With DFT-r2SCAN, we obtain for KBa4Sb3O (space group #140) (biaxial ε_∥ = -0.75%, (010) plane) a lattice strain perpendicular to the (010) planes of 0.532 %.